Simulation summary

PBEsol run on B2NP in I-42d, No. 122, ε_[100] = +2%, uniaxial finished: mean atomic volume = 9 Å³/atom
GFN1-xTB (tight binding) run on ordered AlP0.2As0.8 in Imm2, No. 44 finished: mean atomic volume = 22 Å³/atom
HSE06 run on Mg3Zn3S2Te3Se in Cm, No. 8 finished: mean atomic volume = 27 Å³/atom
DSH run on SrAl2S4 in I422, No. 97, +1.6% (110) biaxial strain finished: calculated smallest valence-to-conduction band gap at the same k-point = 5.836 eV